According to r2SCAN+D3(BJ), A7 phosphorus (R-3m, #166) has a density of electronic states g(E) within roughly 0.2 eV on either side of the Fermi level of 0.150 states/eV per atom and an average electron speed at the Fermi level of 6.320 10⁵ m/s.

According to BEEF-vdW, Ru3Ga (Fm-3m, #225) (in the Co3Ga lattice) has a density of electronic states g(E) within roughly 0.2 eV on either side of the Fermi level of 1.115 states/eV per atom and an average electron speed at the Fermi level of 2.150 10⁵ m/s.

According to HSE12, Ru2Co3Ag3 (Pmm2, #25) has a density of electronic states g(E) within roughly 0.2 eV on either side of the Fermi level of 0.233 states/eV per atom, a spin polarization near the Fermi level of -18.65 % and a largest on-site spin moment of 2.362 μB.

At the DFT (PBEsol) level, Ti2Sn (P6_3/mmc, #194) (ε_biax = +2.4% in the (10-10) plane) shows a density of electronic states g(E) within roughly 0.2 eV on either side of the Fermi level of 0.697 states/eV per atom, a strain energy of 14.13 meV atom⁻¹ and an average in-plane stress (tensile positive) of 5.046 GPa.

At the DFT (PBEsol) level, Nb3MoAl2B2 (P3m1) shows a density of electronic states g(E) within roughly 0.2 eV on either side of the Fermi level of 0.381 states/eV per atom, a Hill shear modulus of 110.0 GPa, an isotropic Young's modulus in the Voigt–Reuss–Hill (VRH) scheme of 271.2 GPa, an elastic stiffness c11 of 299.9 GPa, an elastic stiffness c12 of 92.30 GPa and an elastic stiffness c13 of 117.5 GPa.

According to r2SCAN+rVV10, Sb2AuTe4 (P3m1, #156) has a density of electronic states g(E) within roughly 0.2 eV on either side of the Fermi level of 0.464 states/eV per atom.

At the MS-B86bl level, SrMoPO2 (P4/mmm, #123) (at 8 GPa) shows a density of electronic states g(E) within roughly 0.2 eV on either side of the Fermi level of 0.299 states/eV per atom.

According to AM05, Zr2Au4Ag3 (C2/m) has a density of electronic states g(E) within roughly 0.2 eV on either side of the Fermi level of 0.424 states/eV per atom.

According to DFT (PBEsol), MnCrP2 (P63/mmc) (on the lattice of MnWP2) has a density of electronic states g(E) within roughly 0.2 eV on either side of the Fermi level of 0.692 states/eV per atom, a spin polarization near the Fermi level of -12.78 %, a Hill shear modulus of 86.94 GPa, an isotropic Young's modulus in the Voigt–Reuss–Hill (VRH) scheme of 204.1 GPa, an elastic stiffness c11 of 181.3 GPa and an elastic stiffness c12 of 43.61 GPa.

At the DFT-LDA level, Sc2TeS (R3m, #160) (ε_biax = -1% in the (10-10) plane) (remark: doubtful: the k-mesh, or the interpolation on it, may be too coarse) shows a density of electronic states g(E) within roughly 0.2 eV on either side of the Fermi level of 0.229 states/eV per atom and an average electron speed at the Fermi level of 2.671 10⁵ m/s.

According to vdW-DF3-opt2, Sc2Mn2Ga2C (C2/m, #12) (at 10 GPa) has a density of electronic states g(E) within roughly 0.2 eV on either side of the Fermi level of 0.536 states/eV per atom.

According to v2-sregTM, Ru8Si (I4/mmm, #139) has a density of electronic states g(E) within roughly 0.2 eV on either side of the Fermi level of 0.923 states/eV per atom.

At the LAK level, CaAuIn3 (I4mm, #107) shows a density of electronic states g(E) within roughly 0.2 eV on either side of the Fermi level of 0.295 states/eV per atom.

At the DFT (PBEsol) level, a sheet of Na3Ga3Se4Te2 shows a density of electronic states g(E) within roughly 0.2 eV on either side of the Fermi level of 0.286 states/eV per atom.

According to TPSS, Ta3Co2Ga3 (P-62m, #189) has a density of electronic states g(E) within roughly 0.2 eV on either side of the Fermi level of 0.862 states/eV per atom.

According to DFT-LDA, Ta3NbN4 (Imm2) has a density of electronic states g(E) within roughly 0.2 eV on either side of the Fermi level of 0.053 states/eV per atom.